Calculated properties

- amorphous ZrO2 on amorphous Al2O3, O atom (bonded to 3 Al at 1.77 to 2.04 Å and 1 Zr at 2.76 Å; 2.4 Å from the defect's centre; 1.6 Å into the amorphous Al2O3 from the interface) at an O vacancy (charge +2; 0.3 Å into the amorphous Al2O3 from the interface) in a stack: PBEsol ΔSCF on HSE06 geometries (remark: atoms' shifts narrowly missed their lab check; one small model of the interface; includes a wider rearrangement of the stack; atoms move off their sites; the defect has rebonded away from its first site; includes this model's interface dipole) final-state term in ΔEB(O 1s), taking the interior mean of the defect-free amorphous ZrO2 as zero 0.89 eV
- low quartz (SiO2), V_O–B_Si center, charge +1, atom: O with 1 B at 1.35 Å and 1 Si at 1.60 Å, 1.4 Å from the defect: r2SCAN ΔSCF (remark: such values missed their lab check) final-state relaxation contribution to the O 1s BE shift from the perfect-lattice value 0.10 eV
- hydroxylated w-ZnO(0001) with a bridging OH coverage of 5.6 nm⁻², surface O atom (bonded to Zn, and to Si of the adsorbate; accepting an H bond from O; 0.7 Å above the adsorbate-free surface's top heavy atom) beside reacted SiCl4 (split into Cl3Si (on O) and Cl (on Zn)), surface coverage 0.92 nm⁻²: r2SCAN ΔSCF on r2SCAN+rVV10 geometries (remark: its lab check passed, but had no case like this; the slab has an unscreened polarization field; other products may be lower) final-state (screening) contribution to the O 1s binding energy shift from the substrate line 0.93 eV
- Al2O3 on In0.5Ga0.5As(001) (cation-term.), O atom (bonded to 2 Al at 1.73 to 1.83 Å with an angle of 131°; 4.6 Å from the defect's centre; 2.7 Å into the amorphous Al2O3 from the interface) at an As vacancy (charge +3; 1.9 Å into the In0.5Ga0.5As from the interface) in a stack: PBEsol ΔSCF on HSE06 geometries (remark: atoms' shifts narrowly missed their lab check; one small model of the interface; the alloy is an ordered stand-in; includes a wider rearrangement of the stack; a bond of the stack has broken) final-state term of ΔEB(O 1s) relative to the same atom in the defect-free model 0.01 eV